Formula	Space group	System	Theory	Lowest zone-centre optic mode frequency (negative when imaginary) [cm-1]
Co2PBr	P-6m2	-0.5% biaxial strain in the (0001) plane	PBE	34.55